When Co5Si [P-3m1, #164] is calculated with PBEsol+SOC, the DOS near EF (about ±0.2 eV) is 1.504 states/eV per atom, the largest local magnetic moment (spin contribution) is 1.660 Bohr magnetons and the magnitude of the largest atomic orbital magnetic moment is 0.086 Bohr magnetons.